Computed values

HSE06-D3(BJ) on r2SCAN+rVV10 geometries run on single HF molecule on suspended graphene with one H-terminated nanopore (ten atoms of two adjacent rings missing, one H on each of 8 rim atoms) (remark: r2SCAN+rVV10 missed its lab check on the few such cases measured; partly strain, at r2SCAN+rVV10's lattice constant) finished: transition-state energy E_TS for crossing the membrane, relative to the free gas = 0.080 eV, permeation barrier height E(TS) − E(physisorbed) = 0.264 eV
HSE06-D3(BJ) on r2SCAN+rVV10 geometries run on one HF molecule on suspended single-layer h-BN with a tetravacancy (one N plus its three neighbors) whose 6 edge atoms are substituted with O (remark: r2SCAN+rVV10 missed its lab check on the few such cases measured; partly strain, at r2SCAN+rVV10's lattice constant) finished: transition-state energy E_TS for crossing the membrane, relative to the free gas = 0.192 eV, permeation barrier height E(TS) − E(physisorbed) = 0.59 eV